| compound | space group | theory | remark | ΔE_mix vs. R3m CdAlSbS and R3m CdAlSbO [meV per atom] |
|---|---|---|---|---|
| Al3Cd3O2SSb3 | Cm | PBEsol+D3(BJ) | doubtful: it includes the strain energy of another functional's geometry | 5.698 |